According to HISS, an As vacancy with added O near the Al2O3/As-terminated GaAs(001) interface (0.7 Å into the GaAs from interface 1, the upper As-terminated (001) face of GaAs against Al2O3) (remark: one site in one model; a metastable level in HSE06; the glass itself may hold the carrier; the same calculation in HSE06 missed its lab check) has a (+1/0) charge transition level above the VBM of GaAs of 1.10 eV.
At the r2SCAN meta-GGA level, an As vacancy near the interface of pseudomorphic Al0.25Ga0.75As on GaAs(001) (5.0 Å into the Al0.25Ga0.75As from interface 1, at a site bonded to 1 Al + 3 Ga) (remark: one site in one model; includes a wider rearrangement of the stack; the same calculation in HSE06 missed its lab check) shows a (+1/-1) charge transition level above the VBM of GaAs of 0.44 eV.
According to HSE06 hybrid DFT, interstitial H near the interface of HfO2 on Ga-terminated GaAs(001) (2.5 Å into the GaAs from interface 2, the lower cation-terminated (001) face of GaAs against HfO2, bonded to 1 As at charge +1, bonded to 1 Ga at charge -1) (remark: one site in one model; its depth differs with its charge; this method missed its lab check) has a (+1/-1) charge transition level above the VBM of GaAs of 0.96 eV, an E_CBM(GaAs) − ε(+1/-1) of 0.29 eV, an ε(+1/-1) − E_VBM, a-HfO2 of 3.17 eV and a depth of the (+1/-1) defect level below the conduction band edge of amorphous HfO2 of 2.39 eV.
According to HSE06 hybrid DFT, P vacancy (V_P) near the heterojunction of pseudomorphic In0.5Ga0.5P with GaAs(001) (0.7 Å into the In0.5Ga0.5P from interface 1, at a site bonded to 3 Ga + 1 In) (remark: one site in one model; one charge is only metastable; not converged with the cell's size; this method missed its lab check) has a (-1/-2) charge transition level above the VBM of GaAs of 1.29 eV, an E_CBM(GaAs) − ε(-1/-2) of -0.04 eV, a (-1/-2) charge transition level above the VBM of In0.5Ga0.5P of 1.64 eV and an E_CBM(In0.5Ga0.5P) − ε(-1/-2) of 0.11 eV.